When the band of the Si-O stretch of O bonded to Hf and Si (mixed with the Hf-O stretch of O bonded to Hf and Si; one mode per cell) at the reacting site after the step O-H* + HfCp(NMe2)3 → O-Hf(C5H5)(NMe2)2* + HNMe2 on Q³ α-cristobalite SiO<sub>2</sub>(101) surface (4.9 SiOH nm⁻²) (1.6 nm² cell) is calculated with r²SCAN+rVV10 (remark: the product may have lower forms), the mean bond length ⟨r⟩ of the stretching bonds is 1.598 Å, the Cartesian interatomic force constant along the bond is 27.9 eV/Å² and the contribution of the assigned motion to the band is 74 %.